First-principles data

amorphous In-Ga-Zn oxide (In:Ga:Zn = 1:2:1), O atom (neighbours Ga at 1.87 Å (which has 5 O), Zn at 1.92 Å (4 O), In at 2.04 Å (5 O); 2.71 Å from the defect) at an O vacancy (charge 0; the missing O was bonded to 1 In and 2 Ga; nearest metals In at 1.6 Å, Ga at 1.7 Å, Ga at 2.1 Å, Ga at 3.5 Å and Ga at 3.7 Å) by HSE06 ΔSCF on r2SCAN geometries (remark: not checked against measurements; a learned potential made the glass) → O 1s BE shift vs. mean O BE of the defect-free film -0.69 eV
clean monoclinic HfO2(001) surface, O atom (in C2H5O; bonded to C, and to 2 Hf of the surface) of reacted EtOH (split into C2H5O (on Hf) and H (on O)), coverage 0.95 per nm² by PBEsol ΔSCF on r2SCAN+rVV10 geometries (remark: not checked against measurements; the surface is metastable, as it has a lower form; other products may be lower) → core-level O 1s binding-energy shift (relative to O bonded to H and C in gaseous EtOH) -1.48 eV
amorphous In-Zn-O with In:Zn = 5:1, O atom (of a hydroxyl; neighbours In at 2.14 Å (which has 5 O), In at 2.22 Å (6 O), In at 2.33 Å (5 O); H at 1.001 Å; 1.0 Å from the defect) at interstitial H (charge +1; as a hydroxyl; nearest metals In at 2.5 Å, In at 2.6 Å, In at 2.7 Å, In at 2.9 Å and In at 3.0 Å) by LAK ΔSCF on r2SCAN geometries (remark: a learned potential made the glass; without the cell's charged background, about 0.2 eV higher per unit of positive charge) → O 1s BE shift vs. mean O BE of the defect-free film 1.97 eV
amorphous InGaZnO_x (In/Ga/Zn molar ratio 2/1/1), O atom (neighbours Ga at 1.82 Å (which has 4 O), In at 2.13 Å (6 O), In at 2.31 Å (5 O); 2.36 Å from the defect) at an O vacancy (charge 0; the missing O was bonded to 2 Ga and 1 Zn; nearest metals Ga at 1.4 Å, Ga at 1.5 Å, Zn at 2.1 Å, Ga at 2.8 Å and Ga at 3.7 Å) by r2SCAN ΔSCF (remark: not checked against measurements; a learned potential made the glass) → O 1s BE shift vs. mean O BE of the defect-free film 0.10 eV
La-doped HfO2/SiO2/Si(001), O atom (bonded to 3 Hf at 2.06 to 2.25 Å and 1 La at 2.49 Å; 2.5 Å into the amorphous HfO2 from the SiO2/HfO2 interface nearest the channel's lower face) in a stack by PBEsol ΔSCF on HSE06 geometries (remark: atoms' shifts narrowly missed their lab check; one small model of the interface; includes this model's interface dipole) → O 1s binding energy shift with respect to the average peak position within the amorphous SiO2 on the upper surface of the channel -1.91 eV, O 1s initial-state shift with respect to the average binding energy in the interior of the amorphous SiO2 on top of the channel -0.65 eV, final-state (FS) part of the oxygen 1s photoemission shift, measured from the average line inside the amorphous SiO2 atop the channel -1.26 eV
amorphous In-Ga-O with In:Ga = 1:1, O atom (neighbours Ga at 1.99 Å (which has 4 O), In at 2.06 Å (5 O), In at 2.18 Å (6 O), In at 2.22 Å (7 O); 2.48 Å from the defect) at interstitial H (charge -1; as H on metal; nearest metals Ga at 1.7 Å, In at 2.0 Å, In at 2.7 Å, Ga at 3.0 Å and In at 3.6 Å) by HSE06 ΔSCF on r2SCAN geometries (remark: not checked against measurements; a learned potential made the glass; usually not the lowest form at this charge; without the cell's charged background, about 0.2 eV higher per unit of positive charge) → O 1s BE shift vs. mean O BE of the defect-free film -0.26 eV
amorphous Ga2O3, O atom (neighbours Ga at 1.83 Å (which has 4 O), Ga at 1.92 Å (5 O), Ga at 1.99 Å (3 O); 3.23 Å from the defect) at an O vacancy (charge 0; the missing O was bonded to 3 Ga; nearest metals Ga at 1.6 Å, Ga at 1.6 Å, Ga at 3.0 Å, Ga at 3.1 Å and Ga at 3.8 Å) by LAK ΔSCF on r2SCAN geometries (remark: not checked against measurements; a learned potential made the glass) → O 1s BE shift vs. mean O BE of the defect-free film 0.34 eV
amorphous InGaZnO_x (In/Ga/Zn molar ratio 2/2/1), O atom (neighbours In at 2.06 Å (which has 5 O), In at 2.07 Å (5 O), In at 2.09 Å (5 O); 2.73 Å from the defect) at interstitial H (charge -1; as H on metal; nearest metals Zn at 1.6 Å, In at 2.3 Å, In at 2.6 Å, Ga at 3.4 Å and In at 3.6 Å) by HSE06 ΔSCF on r2SCAN geometries (remark: not checked against measurements; a learned potential made the glass; usually not the lowest form at this charge; without the cell's charged background, about 0.2 eV higher per unit of positive charge) → O 1s BE shift vs. mean O BE of the defect-free film -0.23 eV